With r2SCAN, we obtain for orthorhombic DyTaN₂ (Pnma, no. 62) a share of the positive part of the expansion at 300 K that modes with a negative Grüneisen parameter cancel, by r2SCAN of 0.00 % and a mean linear thermal expansion at 300 K in the full quasi-harmonic approximation by r2SCAN of 6.3 10⁻⁶/K.
Calculations on CaRh5As2 (Immm) with r2SCAN yield a share of the positive part of the expansion at 300 K that modes with a negative Grüneisen parameter cancel, by r2SCAN of 0.00 %, a mean linear thermal expansion at 300 K in the full quasi-harmonic approximation by r2SCAN of 12.1 10⁻⁶/K and a thermal stress on silicon for each kelvin (from the expansion by r2SCAN) of 2.15 MPa/K.
Calculations on TiAuGa2 (P4/mmm) with r2SCAN yield a share of the positive part of the expansion at 300 K that modes with a negative Grüneisen parameter cancel, by r2SCAN of 0.00 %, a mean linear thermal expansion at 300 K in the full quasi-harmonic approximation by r2SCAN of 16.0 10⁻⁶/K and a thermal stress on silicon for each kelvin (from the expansion by r2SCAN) of 2.37 MPa/K.
With r2SCAN, we obtain for V-phase Nb₄Ni₄Si₇ a share of the positive part of the expansion at 300 K that modes with a negative Grüneisen parameter cancel, by r2SCAN of 0.00 %, a mean linear thermal expansion at 300 K in the full quasi-harmonic approximation by r2SCAN of 8.6 10⁻⁶/K and a thermal stress on silicon for each kelvin (from the expansion by r2SCAN) of 2.32 MPa/K.